* gaseous TaF2⁺, triplet, cation of: tantalum difluoride: r2SCAN-D4//ωB97X-D3(BJ) (remark: the singlet is spin-contaminated, so the true gap is probably about twice this) electronic energy of the singlet relative to the triplet 0.18 eV
* gaseous MoOF⁻, triplet, anion of: fluorooxomolybdenum: r2SCAN-D4//ωB97X-D3(BJ) (remark: the singlet is spin-contaminated, so the true gap is probably about twice this) electronic energy of the singlet relative to the triplet 0.14 eV
* gaseous MoCl4(OMe)⁻, triplet, anion of: tetrachloro(methoxo)molybdenum: PBE0-D3(BJ)//ωB97X-D3(BJ) (remark: the singlet is spin-contaminated, so the true gap is probably about twice this) electronic energy of the singlet relative to the triplet 0.36 eV
* gaseous CoCp(CO), name: carbonyl(cyclopentadienyl)cobalt: B2GP-PLYP-D3(BJ)//ωB97X-D3(BJ) (remark: the singlet is spin-contaminated, so the true gap is probably about twice this) electronic energy of the singlet relative to the triplet 0.45 eV